DFT results

formula	space group	case	theory	remark	Li 1s binding energy minus that of lithium substituting for gallium in charge state -2 [eV]
wurtzite GaN	P63mc	Li_Ga-H_i complex, charge -1, atom: Li with 1 H at 1.81 Å, 3 N at 1.92 Å and 3 Ga at 2.66 Å, part of the defect	HSE06 ΔSCF on r²SCAN geometries	such values missed their lab check, which had only other elements	1.00